vdW-DF-cx gives β-lithium aluminide (Fd3̄m, No. 227) a V/N of 16.1 Å^3/atom.